Simulation summary

We ran harmonic transition-state theory on RPBE//rev-vdW-DF2 on the reaction Ti(HBr)N* → TiN* + HBr* on N/Ti-terminated TiN(100) (remark: freeing the products takes more than this barrier; only an estimate, as no saddle converged; a reactant or product has no intact minimum) and found that its base-10 logarithm of the forward reaction rate constant in s⁻¹ at 200 °C is 9.0, its base-10 logarithm of the forward reaction rate constant in s⁻¹ at 300 °C is 9.6 and its base-10 logarithm of the forward reaction rate constant in s⁻¹ at 400 °C is 10.1.

We ran HSE06 on N on O's site in amorphous In-Ga oxide (In:Ga = 3:1) (at an O site originally bonded to Ga at 1.97 Å, In at 2.12 Å, In at 2.19 Å, In at 2.32 Å) (remark: a learned potential made the glass; not checked against measurements, and a related check on crystals missed; the RPA puts such levels lower in energy; one site in one model) and found that its transition level ε(1+/1−) measured down from the CBM is 0.32 eV.

When substitutional N at the O site in a-InGaZnO with In:Ga:Zn = 1:2:1 (at an O site originally bonded to Ga at 1.88 Å, Ga at 1.93 Å, Ga at 1.98 Å) is calculated with DD-PBE0 (remark: a learned potential made the glass; not checked against measurements, and a related check on crystals missed; a single hole may be bound too weakly; one site in one model), the transition level ε(1+/0) measured down from the CBM is 1.16 eV and the transition level ε(1+/0) measured from the VBM is 2.58 eV.

We ran r²SCAN on r²SCAN+rVV10 geometries on a surface Si atom (bonded to 4 Si; level with the surface's top heavy atom; one of 3 alike) of bare Si(111), with adatoms and rest atoms (2×2) (remark: the real surface's full reconstruction is left out) and found that its ground-state partial charge on Si from Bader analysis is 0.11 e and its final-state partial charge on Si from Bader analysis, including the charge of the core hole is -0.67 e.